First-principles data

1. monolayer TeO2 stacked on monolayer GaS: HSE06 with r2SCAN's spin-orbit shift calculated band gap E_g of the bottom layer 3.297 eV, calculated band gap E_g of the top layer 3.665 eV
2. BaZr0.75Sn0.25O3/PbSnO3 on BaZr0.75Sn0.25O3(001): a dielectric-dependent hybrid + SOC (remark: this method failed a lab check: barrier for electrons) band offset CBM(second layer) − CBM(first layer) -1.857 eV
3. HfNi2Ga on CdS(0001): r2SCAN with HSE06 band edges (remark: this method failed its lab check) Schottky barrier height for electrons -0.37 eV, Schottky barrier height for holes 2.53 eV
4. cubic SrTl(111) deposited on rhombohedral CrCl3(0001): r2SCAN+rVV10 with HSE06 band edges (remark: this method failed a lab check: a barrier's change between two metals on one substrate) Schottky barrier height for electrons 1.05 eV, Schottky barrier height for holes 2.86 eV
5. Cu/amorphous Al2O3 stack: r2SCAN with HSE06 band edges (remark: a learned potential made the glass; doubtful) Schottky barrier height for holes 4.255 eV
6. amorphous DyTaO4/4H-SiC stack: DFT (r2SCAN) (remark: a learned potential made the glass) dielectric film density 7.959 g/cc, relative permittivity of the insulating film at optical frequencies 3.927
7. NbSi3/amorphous ZrO2 stack: DFT (r2SCAN) (remark: a learned potential made the glass; this method failed a lab check: effective work function on HfO₂) EWF 3.904 eV
8. InAs0.125P0.875–In0.6875Al0.3125As heterointerface on InP(001): HSE06 + SOC band offset CBM(second layer) − CBM(first layer) 0.026 eV, band offset VBM(first layer) − VBM(second layer) -0.257 eV, calculated band gap E_g of the first layer 1.234 eV, calculated band gap E_g of the second layer 1.003 eV